Computed values

When the Rh(100) surface reaction between an adsorbed hfac ligand and NH₃* that produces H(hfac)* and NH₂* (Hhfac: hexafluoroacetylacetone (enol), hfac: hexafluoroacetylacetonate) is calculated with harmonic transition-state theory on r2SCAN+rVV10//rev-vdW-DF2 (remark: the same calculation in rev-vdW-DF2 missed its lab check on barriers; a lower minimum lies just before the saddle), the common logarithm of the rate constant of the forward reaction in s⁻¹ per site, at 200 °C and unit coverages is 4.4, the common logarithm of the rate constant of the forward reaction in s⁻¹ per site, at 300 °C and unit coverages is 5.6 and the common logarithm of the rate constant of the forward reaction in s⁻¹ per site, at 400 °C and unit coverages is 6.4. We ran r2SCAN on HSE06 geometries on substitutional tin on the hafnium site paired with substitutional lutetium on the hafnium site in monoclinic hafnium oxide (charge +1, spin 1, about C1 symmetry, nucleus: Lu with 7 O at 2.19 to 2.38 Å, part of the defect, 2.23 Å from the atom with the most spin) (remark: the isotropic part lacks core polarization) and found that its Fermi contact hyperfine coupling of ¹⁷⁵Lu is 11.6 MHz and its anisotropic ¹⁷⁵Lu hyperfine constant b (A∥ = a + 2b) is 7.35 MHz. We ran r2SCAN+rVV10 on a single Na adatom on monolayer WS2 and found that its shortest interatomic distance to S at the equilibrium adsorption site (lowest in energy) is 2.79 Å, its perpendicular height over the clean surface's highest atom, in the most favorable site is 2.11 Å, its net Bader charge at the lowest-energy adsorption site is 0.82 e and its size of the adatom's Hirshfeld spin moment at its lowest-energy binding site is 0.12 μ_B. When an ordered monolayer of the carboxylic acid C19H38O2 (R-COOH → RCOO* + ½ H2, R = octadecyl) on bare Ta(110) surface is calculated with BEEF-vdW on rev-vdW-DF2 geometries (remark: not checked against measurements; a small difference, which magnifies errors; at one density or more, a carboxylate has bent over, and binds through its carbon too), the differential reaction energy per molecule from 3.72 to 4.35 molecules/nm² (negative = favorable) is -3.8 eV and the differential reaction energy per molecule from 4.35 to 5.21 molecules/nm² (negative = favorable) is -1.3 eV. When the band of the O-H stretch of OH bonded to Hf (the 2nd highest in wavenumber of 3 such; one mode per cell) at the reacting site before the step Hf-O-H* + TiCl4 → Hf-O-TiCl3* + HCl (earlier: HfCl4 binds at O-H and loses Cl as HCl, then H2O replaces the grafted group's Cl with OH, releasing HCl (three times)) on (101) surface of α-cristobalite SiO₂ with 4.9 Q³ silanols/nm² (A_cell = 1.6 nm²) is calculated with r2SCAN+rVV10 (remark: such values missed their lab check in r2SCAN+rVV10), the ν̃_harm is 3852 cm-1, the Morse-corrected vibrational frequency is 3667 cm-1 and the harmonic wavenumber ν̃ of the deuterated analogue (D instead of H) is 2806 cm-1. When the surface reaction Mo(NH₃)(PF₃)₃(ads) → Mo(NH₃)(PF₃)₂(ads) + PF₃(ads) on Mo/N-terminated β-Mo₂N(001) is calculated with rev-vdW-DF2 (remark: this method puts whole depositions too far uphill), the surface reaction energy ΔE, each adsorbate in its own cell is -0.36 eV. When the gas-phase dissociative ionization e⁻ + Ni(Me-amd)2 → Ni(Me-amd) + Me-amd⁺ (rearranged) + 2 e⁻ (Me-amd: N,N'-dimethylacetamidinato) is calculated with ωB97M-V//ωB97X-D3(BJ) (remark: not checked against measurements), the thermochemical reaction threshold ΔE(0 K) is 11.78 eV. When a Ga atom (bonded to 4 O; 3.32 Å from the defect) at an O vacancy holding two H (charge 0; as two H on metals; the missing O was bonded to 3 In and 1 Ga; nearest metals In at 1.9 Å, In at 2.1 Å, Ga at 2.4 Å, In at 2.5 Å and In at 3.9 Å) in amorphous In-Ga-O with In:Ga = 1:1 is calculated with HSE06 on r2SCAN geometries (remark: such values missed their lab check; a learned potential made the glass), the NQCC C_Q for Ga-71 is -27.3 MHz. We ran r2SCAN+rVV10//rev-vdW-DF2 on CH₃* dissociation to CH₂* + H* over Si-precovered, Si-terminated NiSi₂(111) (15.6 adatoms/nm²) (lateral cell area: 1.15 nm²) (remark: the same calculation in rev-vdW-DF2 missed its lab check on clean surfaces' barriers; the barrier may be too high, as the path starts above the reactants' lowest state; the surface itself rearranges) and found that its coverage-induced shift of the transition-state energy from its clean-surface value, both relative to the gas phase is 0.43 eV. We ran binary-encounter-Bethe (BEB) theory on Hartree-Fock orbitals with an ωB97M-V threshold on gaseous Sn(Me-amd)2 (name: bis(N,N'-dimethylacetamidinato)tin) (remark: not checked against measurements) and found that its total electron impact ionisation cross-section at 8 eV is 0.334 Å², its total electron impact ionisation cross-section at 10 eV is 1.70 Å², its total electron impact ionisation cross-section at 12 eV is 3.16 Å², its total electron impact ionisation cross-section at 15 eV is 5.97 Å², its total electron impact ionisation cross-section at 20 eV is 12.6 Å² and its total electron impact ionisation cross-section at 30 eV is 22.7 Å². We ran HSE06 on r2SCAN geometries on an O atom (bonded to 3 Ga; 3.80 Å from the defect) at an O vacancy (charge 0; the missing O was bonded to 2 Ga; nearest metals Ga at 1.7 Å, Ga at 1.7 Å, Zn at 2.7 Å, Ga at 2.9 Å and Zn at 3.1 Å) in non-crystalline In–Ga–Zn oxide with [In]:[Ga]:[Zn] = 1:4:1 (remark: such values missed their lab check; a learned potential made the glass) and found that its ¹⁷O quadrupolar coupling constant C_Q is 5.26 MHz. When Ta diffusion along the coincidence-site-lattice interface between Ru(0001) and Ti-terminated TiN(111) (periodic interface cell with 16:13 surface cells, 13.9° between the lattices, TiN strain 0.3% × 0.3%) is calculated with RPBE (remark: the same calculation in r2SCAN missed its lab check; an idealized interface), the migration barrier of the Ta_Ru–V_Ru complex in the [21̄1̄0] direction is 2.44 eV and the migration barrier of the Ta_Ru–V_Ru complex in the [011̄0] direction is 2.44 eV.